DFT results

formula & system & functional & remark & net per-cycle Ni growth at 400 °C [atoms/nm²] & net per-cycle Si growth at 400 °C [atoms/nm²] \\
\hline
thermally activated ALD of NiSi on Ni/Si-terminated NiSi(111) with Ni[MeC(NMe)2]2 in the first half-cycle and Si$_3$H$_8$ in the second & doses: 10 Pa for 2 s then 100 Pa for 10 s, with 5 s purges, Me-amd: N,N'-dimethylacetamidinate & a mean-field microkinetic model on RPBE//rev-vdW-DF2 (worse than guessing on published processes) & this model missed its lab check; growth from the precursor alone may be false; the precursor already loosens a ligand as it lands; the model has no sink for the precursor's carbon, so any that stays limits growth; saturation is unsure, as dense layers rebuild the surface; unlimited, CVD-like growth from an endless supply of gas, off the film's composition, with solid C favoured & 920 & 38 \\
thermal ALD of NiSi2 on Si-terminated NiSi2(111) from Ni(iPr-dad)2, then SiHCl3, then H2 & doses: 10 Pa for 2 s then 100 Pa for 10 s then 100 Pa for 10 s, with 5 s purges, iPr-dad: 1,4-diisopropyl-1,4-diazabutadiene & a mean-field microkinetic model on r²SCAN+rVV10//rev-vdW-DF2 (worse than guessing on published processes) & this model missed its lab check; growth from the precursor alone may be false; the model has no sink for the precursor's carbon, so any that stays limits growth; some by-products' volatility is assumed; saturation is unsure, as dense layers rebuild the surface; self-limited growth, with solid C favoured & 0.26 & 0.48 \\